Within r²SCAN+rVV10, a shorted capacitor of polar (Pca21) Hf0.5Zr0.5O2 (001) between RuAl(110) electrodes (8 cation planes thick, ordered alloy, CsCl-type RuAl strained to fit the film, abrupt single-domain model, polarization counted from cubic fluorite, with 1/2 O added for each outermost cation at its top interface, polarized away from the top interface, at the interface that the polarization points away from) (remark: not checked against measurements) is found to have a surface density of contacts between the film's Hf and the electrode's Al of 3.8 per nm², a shortest contact distance between film Hf and electrode Al atoms of 2.91 Å, a mean separation of film Hf and electrode Al atoms in contact across the interface of 3.18 Å, a surface density of contacts between the film's Zr and the electrode's Al of 2.5 per nm², a shortest contact distance between film Zr and electrode Al atoms of 3.02 Å and a mean separation of film Zr and electrode Al atoms in contact across the interface of 3.06 Å.